Computed values

orthorhombic ZnCaBaP2 in Cmc21 by hybrid DFT (HSE06) => calculated band gap 1.25 eV
Mn2Fe5Pd in P4mm by DFT (PBEsol) => formation energy 0.07 eV/atom
tetragonal In6AuNiPd4 in I4/mmm by SevenNet-0 (machine-learned potential) => formation energy -0.36 eV/atom
monoclinic SnGeP4Te8 in C2/m by hybrid DFT (HSE06) => calculated smallest direct gap 0.338 eV
cubic BiAlBa2O6 in Fm-3m by DFT (r2SCAN) => volume 13.4 Å³/atom
tetragonal TiCu2MgO4 in I-4 by DFT (r2SCAN) => volume 11.9 Å³/atom
rhombohedral AgK2Rb3Sb2 in R-3m by r2SCAN+SOC => formation energy -0.53 eV/atom
monoclinic Ru3NbO8 in C2/m, biaxial ε∥ = +2%, (001) plane by revTPSS => calculated band gap 0.00 eV